DFT results

compound	system	method	remark	quadrupole coupling C_Q of ⁶⁷Zn [MHz]
underdense amorphous InGaZnO4 of density 5.24 g/cm³	Zn atom (bonded to 4 O at 1.91 to 2.03 Å), quenched structure 5, no defects	r2SCAN with semicore states	such values missed their lab check; a learned potential made the glass	35.6